crystal	space group	case	functional	result
PtPdSe4	C2/m	-1.5% biaxial strain in the (100) plane	HSE06+D3(BJ)	computed E_gap 0.00 eV
Ta4NiIr7	C2/m	+1% biaxial strain in the (001) plane	optB86b-vdW	N(E) within ~0.4 eV of E_F 0.599 states/eV per atom
Ti2V2Pt	I4/mmm	-	WC	N(E) within ~0.2 eV of E_F 1.010 states/eV per atom
Al3W2V	P4/mmm	on the lattice of Ta3W2V	r2SCAN	computed E_gap 0.00 eV